Computed values

chalcopyrite zinc tin arsenide(116)
functional: r2SCAN+rVV10
surface formation energy: 0.87 J m-2

SnIrI5(10-1) (P2_1)
functional: r²SCAN
surface formation energy: 0.03 J m-2

BiSc4IrSb4I30 (P1)
functional: r2SCAN+D3
E_form: -0.78 eV atom⁻¹

Cu2Al (I4/mmm)
functional: r²SCAN
E_form: -0.22 eV atom⁻¹
experiment: Cu2Al (γ): formation enthalpy = -68.9 kJ/mol

Hf6O11(CO3) (P-1)
functional: r²SCAN
compression modulus: 117 GPa

SrCu2Si2(103) (I4/mmm)
functional: PBEsol
surface formation energy: 1.09 J m-2

Ce2Ta2C3 (C2/m)
functional: r²SCAN
theoretical density: 10.77 g/cc
cohesion energy: 7.24 eV atom⁻¹
DOS(EF): 0.691 per eV per atom

Sr6Ge2V3O16(001) (I4/mmm)
functional: the study of a molecule's splitting in DFT (r2SCAN, on a path from the gas that only a learned potential relaxed)
remark: on (001)
H2O dissociation barrier starting from the gas-phase molecule at the r2SCAN level: 0.00 eV